Calculated properties

r2SCAN+SOC predicts that Mg6CuSb in Amm2 has a density of electronic states g(E) within roughly 0.2 eV on either side of the Fermi level of 0.268 states/eV per atom.

DFT (PBE) predicts that Nb₂FeAlBa₄O₁₂ in Amm2, orthorhombic (+1.5% strain applied along the [010] axis) has a cell volume per atom of 13.6 Å³/atom.

DFT (PBEsol) gives zirconium titanium nitride (ZrTiN₂) in R3̄m, rhombohedral a density of electronic states g(E) within roughly 0.2 eV on either side of the Fermi level of 0.394 states/eV per atom and an average vF of 6.803 10⁵ m/s.

vdW-DF-C09 predicts that a sheet of TiSSe has a density of electronic states g(E) within roughly 0.2 eV on either side of the Fermi level of 0.244 states/eV per atom.

GLLB-SC gives calcium phosphide in P3̄m1, trigonal (-2% strain applied along the [112̄0] axis) a directionally averaged hole effective mass (harmonic mean) of 0.637 m0.

DFT (PBEsol) gives lanthanum tungsten oxide (La₂WO₆) in I4̄2m, tetragonal (+2% equibiaxial strain in (001), other strain components zero) a strain energy of 8.197 meV atom⁻¹ and a mean biaxial stress (tension positive) of 4.109 GPa.

PBEsol+U gives hafnium tin oxide (HfSn₃O₈) in P2/m, monoclinic a directionally averaged hole effective mass (harmonic mean) of 1.599 m0.

HSE06@PBE predicts that a freestanding sheet of GaIn₃Se₃S (-1.2% equibiaxial in-plane strain) has a calculated min. direct gap of 2.542 eV.

MACE-MPA-0 (machine-learned potential) predicts that Ti₆IrCu intermetallic in Pm3̄, cubic has a wavenumber of the lowest-lying optical phonon at the Brillouin zone centre (negative if imaginary) of 84.75 cm⁻¹.

DFT (PBE) gives iridium cobalt phosphide (Ir₂Co₂P) in Ccc2, orthorhombic an a-axis lattice constant of 6.762 angstrom, a lattice parameter b of 7.016 angstrom and a unit-cell edge length c of 5.450 angstrom.

r2SCAN meta-GGA gives RuRh intermetallic in C2, monoclinic (biaxially strained by +1% in the (010) plane) a calculated bandgap of 0.00 eV.

PET-MAD-S 1.6 (machine-learned potential) predicts that β-ZnPd in P4/mmm, tetragonal (-0.8% strain applied along the [001] axis) has a wavenumber of the lowest-lying optical phonon at the Brillouin zone centre (negative if imaginary) of 180.5 cm⁻¹.

DFT (PBEsol) gives sodium tantalum nitride (NaTaN₂) in R3̄m, rhombohedral (biaxially strained by +1.5% in the (0001) plane) a wavenumber of the lowest-lying optical phonon at the Brillouin zone centre (negative if imaginary) of -69.02 cm⁻¹, an ε∞ (isotropic average) of 9.033 and a long-wavelength index of refraction (isotropic average) of 3.006.

MACE-MPA-0 (machine-learned potential) predicts that MoSi2-type Au₂Al (remark: without LO-TO splitting) has a highest-frequency Γ mode without LO–TO splitting of 173 cm⁻¹.

DFT (PBEsol) gives platinum palladium nickel germanide (PtPdNi₂Ge₄) in Pm, monoclinic (under uniaxial strain of -2.25% in the [010] direction, other dimensions fixed) a ⟨dNN⟩ of 2.375 angstrom, a d_min(Pt–first shell) of 2.483 angstrom and a d_max from Pt to its first coordination shell of 2.905 angstrom.

HSE06@PBE gives SnGeSeTe in R3m, rhombohedral a calculated bandgap of 0.74 eV.